{"formula": "O13V6", "sg": "C2/m, #12", "experiment": "O13V6 (phase not stated): band gap = 0.12 eV (100 K, insulating phase, approximate, angle-integrated photoemission gap, soft X-ray photoemission)", "xc": "HSE06", "theoretical band-gap energy [eV]": 0.00}
{"formula": "Ir5TaTi6", "sg": "Cmmm, #65", "xc": "r²SCAN", "ωp [eV]": 4.10, "√⟨v_F²⟩ [×10⁵ m/s]": 4.63, "bulk resistivity × electron mean free path [×10⁻¹⁶ Ω m²]": 14.1, "ħω_p,min [eV]": 3.21, "ωp,max [eV]": 5.39, "ρλ along the most favorable axis [×10⁻¹⁶ Ω m²]": 8.12}
{"formula": "LiPbRu2O8", "sg": "C2/m", "xc": "r²SCAN", "D(EF) [per eV per atom]": 0.21}
{"formula": "Rb3NaCu2P2", "sg": "Pm", "xc": "r²SCAN with spin–orbit coupling", "magnitude of the valence-band spin splitting [meV]": 4, "spin-splitting energy ΔE (CB) [meV]": 0.00, "conduction-band spin-splitting coefficient α [eV Å]": 0.07}
{"formula": "CoIrRh", "sg": "Imm2, #44", "xc": "r²SCAN", "maximum ρλ over the transport axes [×10⁻¹⁶ Ω m²]": 7.36, "transport spin polarisation [%]": -26}
{"formula": "CeK2ScTe4", "sg": "P2/m, #10", "xc": "r²SCAN+rVV10", "shortest Sc–Te bond length [Å]": 2.98, "shortest Ce–Te bond length [Å]": 3.17, "shortest K–Te bond length [Å]": 3.41}
{"formula": "Ba3Zn2In2", "sg": "C2/m", "xc": "r²SCAN", "stiffness coefficient c44 [GPa]": 21.5, "stiffness coefficient c55 [GPa]": 16.4, "stiffness coefficient c66 [GPa]": 8.3, "stiffness coefficient c15 [GPa]": 1.2, "stiffness coefficient c25 [GPa]": -0.7, "stiffness coefficient c35 [GPa]": 0.4}
{"formula": "B3Ba5CNO9", "sg": "C2221, #20", "xc": "HSE06", "theoretical band-gap energy [eV]": 5.07}